Simulation summary

Mn2IrPd4Zn5 (space group P4/mmm) / r2SCAN / K0 157 GPa
Fe2B7 (space group Pbam) / PBEsol+DMFT at 600 K with a fixed double counting / magnetic-ion character at the poorer band edge in DMFT, set to 0 if gapless or if a wide band determines the gap 0.00 %
Mn2CoGeC (space group P4/mmm) / r2SCAN (remark: not an altermagnet) / current spin polarization along the optimal direction 0.00 % / largest altermagnetic band splitting 0.00 eV / average altermagnetic spin splitting 0.000 eV
monoclinic Cr1 Ho2 O2 S4 (space group P21/c, #14) / r2SCAN+rVV10 (remark: 4f moments left out; the magnetic order is undecided) / net spin moment 0.28 μB per atom
orthorhombic manganese iron iridium oxide MnFe2IrO6 (space group I212121, #24) / r2SCAN+U / net spin moment 0.10 μB per atom
Zn4SiN4 (space group Pbca) / r2SCAN / cell volume per atom 11.5 Å^3/atom
MnTiN2 (space group P63mc) / r2SCAN / largest atom-resolved magnetic moment 3.44 μB / μ0M 0.00 T / energy change from FM to the most stable non-FM ordering -477 meV per magnetic atom
monoclinic O6 Si1 V2 (space group P21/c, #14) / r2SCAN+U / ρ_calc 3.49 g/cm3 / energy relative to the most stable decomposition products 47 meV atom⁻¹